Computed values

With PBE+rVV10L, we obtain for Pb4SnSe3Te2 in R3m (remark: doubtful: it includes the strain energy of another functional's geometry) a formation enthalpy of -0.47 eV atom⁻¹.
Calculations on MgCdAl3GaO8 in R3m, No. 160 with HSE06@PBE yield a calculated E_gap of 4.81 eV.
With rev-vdW-DF2, we obtain for a sheet of HfTaTe4 in P2/m (1 layer) a formation enthalpy of -0.44 eV atom⁻¹.
With LAK, we obtain for a sheet of tetragonal BiOI in P4/nmm (2 layers) a calculated min. direct gap of 2.450 eV. Experimentally, bulk BiOI (P4/nmm) has a smallest direct gap of 1.94 eV (298 K, optical absorption).